According to r2SCAN, rhombohedral KZr₂O₂N (R3m) has a modulus of rigidity of 82 GPa and an elastic modulus (E) of 207 GPa. At the r2SCAN+rVV10 level, trigonal strontium indium selenide (Sr₃In₄Se₅) (P3̄m1) shows a modulus of rigidity of 24 GPa and an elastic modulus (E) of 59 GPa. According to r2SCAN, tetragonal strontium palladium arsenide (SrPd₂As₂) (I4/mmm) has a modulus of rigidity of 30 GPa and an elastic modulus (E) of 82 GPa. According to r2SCAN, rhombohedral barium lead titanium oxide (Ba₂PbTiO₆) (R3̄m) has a modulus of rigidity of 90 GPa and an elastic modulus (E) of 226 GPa. At the r2SCAN level, La4NiCd (F-43m) shows a modulus of rigidity of 17 GPa and an elastic modulus (E) of 45 GPa. According to r2SCAN+D4, tetragonal LiUO₂(AsO₄)·4H₂O (P4/n) has a modulus of rigidity of 14 GPa and an elastic modulus (E) of 36 GPa. According to r2SCAN+rVV10, orthorhombic sodium protactinium iodide (Na₂PaI₆) (Pnnm) has a modulus of rigidity of 7 GPa and an elastic modulus (E) of 18 GPa. At the r2SCAN level, trigonal scandium thorium nitride (Sc₈ThN₉) (P3̄m1) shows a modulus of rigidity of 151 GPa and an elastic modulus (E) of 364 GPa. According to r2SCAN, hexagonal Ni₃In₂Sn intermetallic (P6̄m2) has a modulus of rigidity of 57 GPa and an elastic modulus (E) of 149 GPa. According to r2SCAN+rVV10, spinel Y₂CdSe₄ (Fd3̄m) has a modulus of rigidity of 19 GPa and an elastic modulus (E) of 51 GPa. At the r2SCAN+rVV10 level, cubic cesium zinc selenide (Cs₄ZnSe₃) (P2₁3) shows a modulus of rigidity of 5 GPa and an elastic modulus (E) of 13 GPa. At the r2SCAN level, orthorhombic Sr₅La₂Pd₁₇ intermetallic (Cmm2) shows a modulus of rigidity of 32 GPa and an elastic modulus (E) of 87 GPa.